{"compound": "indium gallium oxide (amorphous, 1 In per 1 Ga)", "system": "Ga atom (bonded to 3 O and 1 H; to 4 O without the defect; 1.76 Å from the defect) at an O vacancy holding one H (charge +1; as H on metal; the missing O was bonded to 1 In and 2 Ga; nearest metals Ga at 1.9 Å, Ga at 1.9 Å, In at 2.4 Å, In at 3.4 Å and Ga at 3.5 Å)", "method": "HSE06 on r²SCAN geometries", "remark": "such values missed their lab check; a learned potential made the glass", "⁷¹Ga NMR quadrupolar coupling parameter C_Q [MHz]": 31.0}
{"compound": "gallium zinc oxide (amorphous, 5 Ga per 1 Zn)", "system": "Ga atom (bonded to 4 O; 3.86 Å from the defect) at interstitial H (charge +1; as a hydroxyl; nearest metals Ga at 2.3 Å, Ga at 2.4 Å, Ga at 2.5 Å, Ga at 2.6 Å and Ga at 3.4 Å)", "method": "r2SCAN meta-GGA", "remark": "not checked against measurements; a learned potential made the glass; includes a lasting rearrangement of the glass; without the cell's charged background, about 0.2 eV higher per unit of positive charge; with the core hole its sign may differ", "initial-state gallium 1s core-electron binding energy minus its mean value in the film without defects [eV]": 0.33, "change in the atom's initial-state Ga 1s binding energy on introducing the defect [eV]": -0.02}
{"compound": "OH⁻-induced splitting of MoO2(OH)-OMoO2OH (MoO3 model cluster) at its Mo–O bond under aqueous conditions", "system": "1 extra explicit H2O, 1 M etchant, hydrolysis", "method": "PBE0-D3(BJ)/SMD//B3LYP-D4", "remark": "this method missed its lab check; includes the metal's uptake of water; the metal may hold too few waters; with so few waters the separated reactants lie too high, so the etchant seems too reactive; forms with a further bridge, which can be much lower, were left out", "Gibbs free energy of the reactant complex relative to the separated reactants at 25 °C [kJ mol⁻¹]": -120.1, "Gibbs free energy of activation for Mo–O bond cleavage at 25 °C relative to the separated reactants [kJ mol⁻¹]": -98.4, "ΔGPC relative to isolated reactants (T = 25 °C) [kJ mol⁻¹]": -112.7}
{"compound": "(0001) face of β-Si3N4 bearing 6.0 NH2 and 6.0 NH per 100 Å²", "system": "reaction N-H* + TiF4 → N-TiF3* + HF (first ligand exchange), simulation cell of area 1.50 nm²", "method": "r²SCAN+rVV10", "TS bond length of the new Ti-N bond [Å]": 1.88, "TS bond length of the scissile N-H bond [Å]": 1.59, "TS bond length of the scissile Ti-F bond [Å]": 2.88}
{"compound": "gaseous Cr(C20H30Si) (C20H30Si has SMILES Cc1c(C)c(C)[c-]([Si](C)(C)[c-]2c(C)c(C)c(C)c2C)c1C)", "system": "from the crystal with space group P-1, 4 formula units per primitive cell", "method": "rev-vdW-DF2", "magnitude of the molecular dipole [D]": 1.56, "mean Cr-C bond length [Å]": 2.149}
{"compound": "a-SiO2 with F at an areal density of 4.1 × 10¹⁴ cm⁻²", "system": "etch step (*O)2SiF2 + HF(g) → (*O)SiF3 + *OH (HF breaking the Si-O back bond; once the site has reacted with 1 HF), fourfold-coordinated Si, initially 1.56/1.57 Å from its F neighbors and 1.60/1.60 Å from its O neighbors, 1.60 Å bond dissociates, 1.45 nm² simulation cell", "method": "r²SCAN+rVV10", "remark": "one patch of a glass that a learned potential made; one site of one small amorphous model; the surface is metastable, as it has a lower form; charges from the smooth valence density", "AIM atomic charge of the reacting O at the TS geometry [e]": -1.56, "AIM atomic charge of the reacting Si at the TS geometry [e]": 3.28, "AIM atomic charge of the reacting F at the TS geometry [e]": -0.78, "AIM atomic charge of the reacting H at the TS geometry [e]": 0.70}
{"compound": "monolayer MgCl2 on monolayer PtSe2 in antiparallel AbC BaC stacking", "system": "atomic planes listed from the bottom, A/B/C for anions, layers strained to share one in-plane unit cell", "method": "rev-vdW-DF2", "remark": "not checked against measurements", "electrostatic potential of the top vacuum region relative to the bottom one [mV]": 170.6, "in-plane rigid-layer mode frequency [cm⁻¹]": 17.0, "rigid-layer breathing mode frequency [cm⁻¹]": 34.2}
{"compound": "GaN", "space_group": "No. 186", "system": "fluorine on the nitrogen sublattice at a threading edge dislocation with b = 1/3⟨11-20⟩, Burgers vector 1/3⟨11-20⟩, line along [0001], glide plane (1-100), core structure: 5/7 ring, one defect per 10.4 Å of line", "method": "r2SCAN meta-GGA", "d_min(F–X) in bulk, X = any neighboring atom, charge state +2 [Å]": 2.21, "net charge on the fluorine atom from Löwdin population analysis, for the bulk defect with total charge +2 [e]": -0.41}